{"compound": "Al(CH₃)₂ adsorbed on Al/Ni-terminated NiAl(110) precovered with 1.2 iPr-dad per nm²", "system": "1.64 nm² cell, iPr-dad: 1,4-diisopropyl-1,4-diazabutadiene", "method": "RPBE//rev-vdW-DF2", "remark": "the same calculation in rev-vdW-DF2 missed its lab check on clean surfaces", "E_form (ref. Al(s), CH₄(g), H₂(g)) [eV]": 1.17}
{"compound": "interstitial hydrogen in amorphous gallium tin zinc oxide (Ga:Sn:Zn = 1:2:4)", "system": "mean over sites, Fermi level at the conduction band minimum, against ½H2", "method": "r2SCAN meta-GGA", "remark": "a learned potential made the glass; not checked against measurements", "formation energy in charge state +1 [eV]": -0.94, "formation energy in charge state -1 [eV]": 0.21, "ΔEf for q = -1, considering only hydridic H for q = -1 [eV]": 1.19}
{"compound": "Ge on Si's site near the interface of pseudomorphic Si0.75Ge0.25 on Si(001)", "system": "0.7 Å into the Si from interface 1, at a site bonded to 4 Si, Fermi level at the VBM of Si0.75Ge0.25, against Ge and Si", "method": "HISS", "remark": "one site in one model; not checked against measurements", "defect formation energy in charge state 0 [eV]": 0.01}
{"compound": "N on O's site near the interface of amorphous SiO2 on amorphous InGaZnO4", "system": "2.5 Å into the amorphous InGaZnO4 from interface 1, at a site bonded to 1 Ga + 1 In + 1 Zn, Fermi level at the VBM of amorphous InGaZnO4, against N2 molecules and O2 molecules", "method": "r2SCAN meta-GGA", "remark": "one site in one model; not checked against measurements", "defect formation energy in charge state 0 [eV]": 4.70, "defect formation energy in charge state -1 [eV]": 5.59}
{"compound": "interstitial H near the interfaces of the ZrO₂/SiO₂ stack on Si(001)", "system": "0.3 Å into the amorphous SiO2 from interface 4, the lower (001) face of Si against SiO2, bonded to 1 O at charge +1, bonded to 1 Si at charge -1, Fermi level at the VBM of Si, against H2 molecules", "method": "HSE06 hybrid DFT", "remark": "one site in one model; not checked against measurements", "defect formation energy in charge state 0 [eV]": 1.62}
{"compound": "Ga vacancy near the HfO₂/GaN(0001) interface", "system": "6.1 Å into the GaN from interface 1, the Ga face, (0001), of GaN against HfO2, at a site bonded to 4 N, Fermi level at the VBM of GaN, against α-Ga", "method": "HISS", "remark": "one site in one model; a hybrid's energy for a metal is a doubtful reference; not checked against measurements", "defect formation energy in charge state 0 [eV]": 7.96, "defect formation energy in charge state -1 [eV]": 9.76, "defect formation energy in charge state -2 [eV]": 11.98}
{"compound": "interstitial H near the Al₂O₃/In-terminated InP(001) interface", "system": "9.1 Å into the InP from interface 1, the upper cation-terminated (001) face of InP against Al2O3, bonded to 1 P at charge +1, bonded to 1 In at charge -1, Fermi level at the VBM of InP, against H2 molecules", "method": "HSE06 hybrid DFT", "remark": "one site in one model; its depth differs with its charge; not checked against measurements", "defect formation energy in charge state -1 [eV]": 2.71}
{"compound": "CCOH on Al/Ru-terminated RuAl(110)", "method": "optB88-vdW//rev-vdW-DF2", "remark": "the same calculation in rev-vdW-DF2 missed its lab check", "E_form (ref. CH₄(g), H₂O(g), H₂(g)) [eV]": 3.04}
{"compound": "oxygen interstitial (O_i) in amorphous InGaZnO₄", "system": "at a site where it rests at charge 0 as a peroxide ion, with O bonded to Ga at 1.86 Å, Ga at 2.25 Å, and O bonded to Zn at 1.92 Å, Fermi level at the conduction band minimum, against ½O2", "method": "HSE06 (relaxed in HSE06)", "remark": "a learned potential made the glass; not checked against measurements, and a related check on crystals missed; one site in one model", "formation energy in charge state -2 [eV]": -1.61}
{"compound": "H adatom on Ir(111) at an hfac precoverage of 2.5×10¹⁴ cm⁻²", "system": "1.61 nm² cell, hfac: hexafluoroacetylacetonate", "method": "RPBE//rev-vdW-DF2", "remark": "the same calculation in rev-vdW-DF2 missed its lab check on clean surfaces", "formation energy w.r.t. H₂ gas [eV]": -0.25}
{"compound": "interstitial O near the interface of amorphous Al2O3 on amorphous InGaZnO4", "system": "5.0 Å into the amorphous Al2O3 from interface 2, bonded to 1 O at charge +2, bonded to 3 Al at charge -2, Fermi level at the VBM of amorphous InGaZnO4, against O2 molecules", "method": "HSE06 hybrid DFT", "remark": "one site in one model; not checked against measurements", "defect formation energy in charge state 0 [eV]": 0.77}
{"compound": "CHOH on the Si/Ti-terminated C54 TiSi₂(131) surface (a < b < c setting)", "method": "optB88-vdW//rev-vdW-DF2", "remark": "the same calculation in rev-vdW-DF2 missed its lab check", "E_form (ref. CH₄(g), H₂O(g), H₂(g)) [eV]": 0.92}
{"compound": "SiH₃SiH₂SiH₂ on δ-Ni₂Si(100) in the b < a < c setting, Ni-terminated, precovered with CH₂CHCH₂ (2.9 nm⁻²)", "system": "1.05 nm² cell", "method": "RPBE//rev-vdW-DF2", "remark": "the same calculation in rev-vdW-DF2 missed its lab check on clean surfaces; the layer rearranges into a higher form than its reference, and a lower one may exist; an adsorbate has partly split", "formation energy relative to SiH₄(g) and H₂(g) [eV]": -0.04, "change in E_ads with respect to the pristine surface (positive = less strongly bound) [eV]": 2.45}
{"compound": "SiCl₃ adsorbed on Si-terminated Mo₃Si(110) precovered with 11.8 N per nm²", "system": "1.35 nm² cell", "method": "rev-vdW-DF2", "remark": "this method missed its lab check on clean surfaces; the surface itself rearranges; the layer rearranges into a lower form than its reference; may include a further rebuilding of the surface", "E_form (ref. HCl(g), SiH₄(g), H₂(g)) [eV]": -3.26, "change in E_ads with respect to the pristine surface (positive = less strongly bound) [eV]": 0.47}
{"compound": "interstitial H near the interface of amorphous Al2O3 on β-Ga2O3(-201)", "system": "4.2 Å into the amorphous Al2O3 from interface 2, bonded to 1 O at charge +1, bonded to 2 Al at charge -1, Fermi level at the VBM of β-Ga2O3, against H2 molecules", "method": "HSE06 hybrid DFT", "remark": "one site in one model; not checked against measurements", "defect formation energy in charge state +1 [eV]": -4.02, "defect formation energy in charge state 0 [eV]": 2.45}
{"compound": "Al(CH3)Br adsorbed on Al-terminated D023-ZrAl3(110)", "method": "RPBE//rev-vdW-DF2", "remark": "the same calculation in rev-vdW-DF2 missed its lab check", "energy of formation from Al(s), HBr(g), CH₄(g) and H₂(g) [eV]": -1.13}
{"compound": "COOH adsorbed on Ru(0001) precovered with trimethylenemethane at 2.9 per nm²", "system": "1.02 nm² cell, tmm: trimethylenemethane", "method": "rev-vdW-DF2", "remark": "this method missed its lab check on clean surfaces", "E_form (ref. H₂O(g), CH₄(g), H₂(g)) [eV]": 1.40, "change in E_ads with respect to the pristine surface (positive = less strongly bound) [eV]": 0.39}
{"compound": "a Ga vacancy near the interface of SiO2 on the polar faces of Al0.25Ga0.75N", "system": "3.2 Å into the Al0.25Ga0.75N from interface 1, the metal face, (0001), of Al0.25Ga0.75N against SiO2, at a site bonded to 4 N, Fermi level at the VBM of Al0.25Ga0.75N, against α-Ga", "method": "HSE06 hybrid DFT", "remark": "one site in one model; a hybrid's energy for a metal is a doubtful reference; not checked against measurements", "defect formation energy in charge state 0 [eV]": 7.68, "defect formation energy in charge state -1 [eV]": 9.24, "defect formation energy in charge state -2 [eV]": 11.27}
{"compound": "interstitial hydrogen near the interface between amorphous HfO₂ and monolayer WS₂", "system": "5.6 Å into the amorphous HfO2 from interface 2, bonded to 1 O at charge +1, bonded to 3 Hf at charge -1, Fermi level at the VBM of monolayer WS2, against H2 molecules", "method": "r2SCAN+rVV10", "remark": "one site in one model; not checked against measurements", "defect formation energy in charge state -1 [eV]": 2.72}
{"compound": "SiH3 adsorbed on Si-terminated IrSi(011) (axes b < a < c) precovered with 2.5 CH2CHCH2 per nm²", "system": "1.57 nm² cell", "method": "r2SCAN+rVV10//rev-vdW-DF2", "remark": "the same calculation in rev-vdW-DF2 missed its lab check on clean surfaces", "formation energy relative to SiH₄(g) and H₂(g) [eV]": -1.82}
{"compound": "N on O's site near the interface of amorphous HfO2 on amorphous InGa3Zn2O8", "system": "1.9 Å into the amorphous HfO2 from interface 1, at a site bonded to 3 Hf + 1 Zn, Fermi level at the VBM of amorphous InGa3Zn2O8, against N2 molecules and O2 molecules", "method": "HISS", "remark": "one site in one model; not checked against measurements", "defect formation energy in charge state 0 [eV]": 5.58, "defect formation energy in charge state -1 [eV]": 8.30}
{"compound": "near-interfacial V_O in an amorphous ZrO₂/Al₂O₃ bilayer, both layers amorphous", "system": "0.1 Å into the amorphous Al2O3 from interface 1, at a site bonded to 2 Al + 1 Zr, Fermi level at the VBM of amorphous ZrO2, against O2 molecules", "method": "r2SCAN meta-GGA", "remark": "one site in one model; includes a wider rearrangement of the stack; not converged with the cell's size; a lower structure may be missing; not checked against measurements", "defect formation energy in charge state +2 [eV]": 0.06}
{"compound": "V_Ga near the interface of pseudomorphic Al₀.₅Ga₀.₅N on GaN(0001)", "system": "4.2 Å into the GaN from interface 2, the N face, (000-1), of GaN against Al0.5Ga0.5N, at a site bonded to 4 N, Fermi level at the VBM of GaN, against α-Ga", "method": "r2SCAN meta-GGA", "remark": "one site in one model; a broken-symmetry spin state; not checked against measurements", "defect formation energy in charge state +1 [eV]": 7.40}
{"compound": "interstitial chlorine in amorphous indium gallium zinc oxide (In:Ga:Zn = 2:1:2)", "system": "mean over sites, Fermi level at the conduction band minimum, against ½Cl2", "method": "HISS", "remark": "a learned potential made the glass; not checked against measurements", "formation energy in charge state -1 [eV]": -1.31}
{"compound": "COOH coadsorbed with acac on Rh(111) (acac preadsorbed at 1.3 nm⁻²)", "system": "1.57 nm² cell, acac: acetylacetonate", "method": "rev-vdW-DF2", "remark": "this method missed its lab check on clean surfaces", "E_form (ref. H₂O(g), CH₄(g), H₂(g)) [eV]": 0.93}
{"compound": "Ta(cyclo[CCHCHCHCH]) adsorbed on Si-terminated TaSi2(10-12) precovered with 11.8 Si per nm²", "system": "1.53 nm² cell", "method": "RPBE//rev-vdW-DF2", "remark": "the same calculation in rev-vdW-DF2 missed its lab check on clean surfaces", "E_form (ref. Ta(s), CH₄(g), H₂(g)) [eV]": 5.43, "change in E_ads with respect to the pristine surface (positive = less strongly bound) [eV]": 0.09}
{"compound": "Al(N(CH3)2)Cl adsorbed on Al/Cu-terminated η2-CuAl(001) (axes b < c < a)", "method": "optB88-vdW//rev-vdW-DF2", "remark": "the same calculation in rev-vdW-DF2 missed its lab check", "ΔEf (vs. Al(s), CH₄(g), NH₃(g), HCl(g), H₂(g)) [eV]": -1.69}
{"compound": "O interstitial in amorphous Ga-Zn-O (Ga:Zn = 1:2)", "system": "at a site where it rests at charge 0 as a peroxide ion, with O bonded to Ga at 1.94 Å, Ga at 1.94 Å, and O bonded to Zn at 2.05 Å, Zn at 2.06 Å, Fermi level at the conduction band minimum, against ½O2", "method": "DD-PBE0", "remark": "a learned potential made the glass; not checked against measurements, and a related check on crystals missed; a single hole may be bound too weakly; one site in one model", "formation energy in charge state -1 [eV]": -0.69}
{"compound": "near-interfacial V_O in an amorphous La₂O₃/HfO₂ bilayer, both layers amorphous", "system": "5.7 Å into the amorphous La2O3 from interface 1, at a site bonded to 4 La, Fermi level at the VBM of amorphous La2O3, against O2 molecules", "method": "HISS", "remark": "one site in one model; not converged with the cell's size; not checked against measurements", "defect formation energy in charge state -1 [eV]": 11.11}
{"compound": "Hf(cyclo[CCHCHCHCH])(CH3)2Cp adsorbed on Si-terminated HfSi(210) (axes b < c < a)", "method": "rev-vdW-DF2", "remark": "this method missed its lab check; an adsorbate's ring lies on the surface, and has nearly left its metal", "E_form (ref. Hf(s), CH₄(g), H₂(g)) [eV]": 9.36}
{"compound": "V_O filled by one H in amorphous In-W-O, In:W = 14:1", "system": "mean over sites, Fermi level at the conduction band minimum, against ½O2 and ½H2", "method": "r2SCAN meta-GGA", "remark": "a learned potential made the glass; not checked against measurements; single trapped electrons weren't searched, and may be lower in hybrids", "formation energy in charge state +1 [eV]": 2.72}
{"compound": "CH₃CH₂CH₂C(ads) on the mixed Mo–Si termination of tetragonal MoSi₂(110)", "method": "rev-vdW-DF2", "remark": "this method missed its lab check", "formation energy relative to CH₄(g) and H₂(g) [eV]": 1.90}